Computed values

| crystal | space group | system | theory | remark | result |
|---|---|---|---|---|---|
| alpha-Al2O3 | R-3c | P on Al's site, net spin 0 μB at charge 0 and 1 μB at charge -1 | HISS + one-dimensional multiphonon theory with HSE06 coupling | from an extrapolated curve; such values missed their lab check badly, and real capture can be far faster | direct multiphonon capture cross-section at 300 K (electron capture at charge 0) 1.9e-17 cm² |
| the reaction SiBr3Cl* → SiBr3* + Cl* on Si-terminated Mo3Si(110) | - | - | harmonic transition-state theory on RPBE//rev-vdW-DF2 | DFT didn't follow the whole path | log10 of the backward rate constant in s⁻¹ (300 °C, per site at unit coverages) -0.4; log10 of the reaction probability per collision from the gas (300 °C) -11.3 |